Formula	Space group	Theory	Result
cubic Fe-Rh compound FeRh<sub>3</sub>	Pm-3m	r2SCAN	ρ 11.22 g cm⁻³; N(E<sub>F</sub>) 0.894 per eV per atom
orthorhombic Hf<sub>3</sub>Zr<sub>2</sub>Ge<sub>3</sub> (hafnium zirconium germanide)	Cmcm	r2SCAN	ρ 10.06 g cm⁻³; energy above the convex hull of competing phases 7 meV per atom; E<sub>coh</sub> 6.06 eV per atom; N(E<sub>F</sub>) 0.43 per eV per atom
cubic LiScPtSi (lithium scandium platinum silicide)	F-43m	r2SCAN	ρ 7.75 g cm⁻³; energy above the convex hull of competing phases -25 meV per atom; E<sub>coh</sub> 4.97 eV per atom
orthorhombic Cs<sub>3</sub>Mn<sub>2</sub>AuO<sub>4</sub> (cesium manganese gold oxide)	Pmna	r2SCAN	ρ 4.27 g cm⁻³; energy above the convex hull of competing phases 155 meV per atom; E<sub>coh</sub> 3.81 eV per atom
Ruddlesden–Popper K<sub>2</sub>SrTa<sub>2</sub>O<sub>7</sub>	-	r2SCAN+rVV10	ρ 6.23 g cm⁻³; energy above the convex hull of competing phases -43 meV per atom; E<sub>coh</sub> 6.42 eV per atom
tetragonal Sc<sub>2</sub>MgGe<sub>2</sub> (scandium magnesium germanide)	P4/mbm	r2SCAN	ρ 4.47 g cm⁻³; energy above the convex hull of competing phases -17 meV per atom; E<sub>coh</sub> 4.27 eV per atom; N(E<sub>F</sub>) 0.28 per eV per atom
orthorhombic Hf-W-Ni-Ir compound HfWNi<sub>2</sub>Ir<sub>4</sub>	Amm2	r2SCAN	ρ 18.40 g cm⁻³; E<sub>coh</sub> 6.98 eV per atom; N(E<sub>F</sub>) 0.59 per eV per atom
monoclinic Sc<sub>6</sub>NiSi<sub>3</sub> (scandium nickel silicide)	P2<sub>1</sub>/m	PBE	ρ 3.45 g cm⁻³; energy above the convex hull of competing phases 168 meV per atom; E<sub>coh</sub> 4.87 eV per atom; N(E<sub>F</sub>) 0.83 per eV per atom